BEEF-vdW gives PbGe3Te4 [#160] (at 1 GPa) a median energy of the optical transitions of 2.153 eV.
PBEsol gives orthorhombic ZnSiN2 [#33] (under +3.6% shear between [100] and [010]) a median energy of the optical transitions of 8.508 eV, an energy relative to the unstrained cell of 5.175 meV/atom and a shear stress of 4.478 GPa.
SCAN+rVV10 predicts that ZnGa2S2TeSe [P1] (+0.8% uniaxial strain along [001]) has a median energy of the optical transitions of 5.382 eV.
r2SCAN predicts that Zn2CuGaSe4 [#42] has a median energy of the optical transitions of 5.358 eV.
PBEsol predicts that NaLi2AcP2 [#164] (under uniaxial strain of +1.6% in the [0001] direction, other dimensions fixed) has a median energy of the optical transitions of 3.445 eV, an energy relative to the unstrained cell of 1.287 meV/atom and a uniaxial stress, positive in tension of 1.382 GPa.
BEEF-vdW gives Ag3GeF7 [R3m] a median energy of the optical transitions of 8.976 eV.
r2SCAN predicts that CaSbO3 [R-3] (+3% shear strain between [11-20] and [0001]) has a median energy of the optical transitions of 6.502 eV, an energy relative to the unstrained cell of 2.108 meV/atom and a shear stress of 1.591 GPa.
r²SCAN+D3(BJ) gives TiZr2S5Se [#8] (under biaxial strain of -1.5% in the (001) plane) a median energy of the optical transitions of 3.159 eV, an energy relative to the unstrained cell of 3.032 meV/atom and a mean in-plane stress, positive in tension of -1.406 GPa.
PBEsol gives cinnabar CdTe [#152] (under +2.4% shear between [11-20] and [0001]) a median energy of the optical transitions of 3.198 eV, an energy relative to the unstrained cell of 1.051 meV/atom and a shear stress of 0.475 GPa.
r²SCAN+D3(BJ) gives AlSeCl [#59] a median energy of the optical transitions of 7.399 eV.
r2SCAN predicts that KAgPtF6 [P312] (-1% biaxial strain in the (0001) plane) has a median energy of the optical transitions of 7.668 eV, an energy relative to the unstrained cell of 0.617 meV/atom and a mean in-plane stress, positive in tension of -0.565 GPa.
PBEsol gives Mg2LaTaO6 [R-3] (at 7.5 GPa) a median energy of the optical transitions of 8.148 eV.
G0W0+BSE predicts that GaSe [#58] has a median energy of the optical transitions of 3.987 eV.
PBEsol predicts that BeAg2GeTe3S [#1] (at the lattice parameters of BeAg2SnTe3S) has a median energy of the optical transitions of 2.611 eV.
PBEsol gives Sr3Ga3Si2SbO14 [#150] a median energy of the optical transitions of 10.13 eV.
PBEsol predicts that Cu2CdSiSe4 [#121] (at the lattice parameters of Cu2CdGeSe4) has a median energy of the optical transitions of 3.422 eV.
r2SCAN gives perovskite SrBiO3 (under biaxial strain of +3% in the (010) plane) a median energy of the optical transitions of 3.933 eV, an energy relative to the unstrained cell of 15.22 meV/atom and a mean in-plane stress, positive in tension of 5.187 GPa.
r2SCAN gives Hg2GeS4 [#121] a median energy of the optical transitions of 5.090 eV.
r2SCAN gives Na5InF8 [#82] (remark: doubtful: differences from other cells or methods may come from unequal k-meshes, smearings or other settings) a median energy of the optical transitions of 15.13 eV.
r2SCAN gives Hg2Be2S3Te [#8] a median energy of the optical transitions of 5.301 eV.
r2SCAN gives SrSnO3 [#74] ((100) biaxial strain, ε∥ = +2%, ε⊥ = 0) a median energy of the optical transitions of 8.910 eV, an energy relative to the unstrained cell of 11.88 meV/atom and a mean in-plane stress, positive in tension of 7.221 GPa.
mBEEF gives MgTe [#225] (-0.5% uniaxial strain parallel to [001]) a median energy of the optical transitions of 4.936 eV, an energy relative to the unstrained cell of 0.180 meV/atom and a uniaxial stress, positive in tension of -0.430 GPa.
LAK gives Rb2SnClBr5 [#107] a median energy of the optical transitions of 8.704 eV.
PBEsol predicts that pyrite-type GeN2 (-1% uniaxial strain parallel to [111]) has a median energy of the optical transitions of 7.841 eV, an energy relative to the unstrained cell of 1.656 meV/atom and a uniaxial stress, positive in tension of -5.840 GPa.